Simulation summary

Task: estimate the TPSS result for MnCoS2 (space group R-3m, no. 166) (uniaxially strained by -2% along [0001]).
Answer: D(E) averaged from about 0.2 eV below to about 0.2 eV above EF 0.549 states/eV per atom, mean carrier speed at the Fermi energy 4.321 10⁵ m/s, spin polarisation of the electronic states near the Fermi level -2.04 % and maximum local spin moment 3.910 Bohr magnetons

Task: estimate the PBEsol result for KSc2CuO4 (space group C2/m, no. 12) (pressurized to 4 GPa).
Answer: V/N 12.7 Å³/atom

Task: estimate the PBE result for MgZn3O4 (space group Amm2) (remark: doubtful).
Answer: εs 8.6

Task: estimate the PBE result for MoPAs (space group Cm) (+0.8% uniaxial strain along [100]).
Answer: D(E) averaged from about 0.2 eV below to about 0.2 eV above EF 0.322 states/eV per atom, energy relative to the unstrained structure 0.920 meV per atom and uniaxial normal stress (compression negative) 2.230 GPa

Q: What does PBE give for TiNbMo2 (space group C2/m, no. 12) ([001]–[010] shear strain: +1.5%)?
A: The D(E) averaged from about 0.2 eV below to about 0.2 eV above EF is 1.130 states/eV per atom, the mean carrier speed at the Fermi energy is 4.473 10⁵ m/s, the energy relative to the unstrained structure is 0.798 meV per atom and the τ is 1.033 GPa.

Q: What does PET-OMat-S (machine-learned potential) give for Nb3P (space group I-42m, no. 121) (remark: without LO-TO splitting)?
A: The maximum zone-center phonon frequency (no LO-TO splitting) is 381 cm-1.

Q: What does SevenNet-l3i5 (machine-learned potential) give for zinc-blende AlP (space group F-43m)?
A: The arithmetic mean of the Voigt and Reuss shear moduli is 41.53 GPa, the polycrystalline Young's modulus (Hill) is 107.3 GPa, the elastic constant C11 is 120.3 GPa, the elastic constant C12 is 68.92 GPa, the elastic constant C44 is 57.26 GPa and the isotropic Poisson ratio (VRH) is 0.292.

Task: estimate the LDA result for RbCuTiN2 (space group P-4m2, no. 115) (uniaxially strained by -1.5% along [100]).
Answer: computed band gap 0.70 eV